First-principles data

r2SCAN+rVV10//rev-vdW-DF2 predicts that CH3OH adsorbed on Rh(111) precovered with 6.0 Cl per nm² (1.01 nm² cell) (remark: the same calculation in rev-vdW-DF2 missed its lab check on clean surfaces; the slab's lower magnetic state isn't used) has an adsorption energy E_ads (negative = bound) of -0.95 eV and a change in adsorbate binding energy from the clean surface (positive = weakened, negative = strengthened) of -0.13 eV.

RPBE//rev-vdW-DF2 gives adsorbed RuCl2(CO)3 on Ru(0001) with preadsorbed H at 9.8 atoms/nm² (surface cell area 1.02 nm²) (remark: the same calculation in rev-vdW-DF2 missed its lab check on clean surfaces) an adsorption energy E_ads (negative = bound) of -1.48 eV.